GFN1-xTB (tight binding) run on SnSi3C4 in P-43m, #215, -1.6% strain applied along the [111] axis (remark: doubtful) finished: hole mass (harmonic mean over directions) = 1.115 m_e
BLYP run on Fe3CoPt2 in P3m1, #156 finished: net magnetic moment = 1.7 μB/atom